DFT results

According to DFT (PBEsol), RhNiAs (space group P4/nmm) has a N(E) within ~0.2 eV of E<sub>F</sub> of 0.162 states/eV per atom.

At the DFT (PBEsol) level, the (11-20) SnC surface (space group P3m1) (film thickness 5.3 Å) shows a N(E) within ~0.2 eV of E<sub>F</sub> of 0.420 states/eV per atom.

According to DFT (PBEsol), the (100) surface of Li2Sn5 (space group P4/mbm) (10.2 Å film) has a N(E) within ~0.2 eV of E<sub>F</sub> of 0.505 states/eV per atom.

At the DFT (PBE) level, a (10-10) film of PdCrSb<sub>2</sub> (roughly 7 Å in thickness, outermost Sb sites occupied by P) shows a N(E) within ~0.2 eV of E<sub>F</sub> of 0.574 states/eV per atom, a spin polarization near E<sub>F</sub> of 19.60 % and a largest single-site spin moment (m<sub>max</sub>) of 2.742 Bohr magnetons.